Computed values

## bare AlN(11-20) surface, reaction Sc (adatom) + Al (top layer) → Sc (top layer) + Al (adatom) (an adatom's exchange into the top layer), 1.07 nm² cell
r2SCAN+rVV10 results
ΔZPE of reaction: -0.02 eV

## Pd2Si (palladium silicide) (space group P-62m), B trapped at a vacancy of Pd, the lowest of the inequivalent Pd sites, B next to 2 Si and 4 Pd
PBEsol on rescaled r2SCAN geometries results
remark: not checked against measurements; a site further from the vacancy may bind it more
interstitial B–vacancy binding energy without zero-point correction (positive = attractive): -0.06 eV
vacancy trap binding energy for the boron interstitial (attraction positive, r2SCAN ZPVE included): -0.06 eV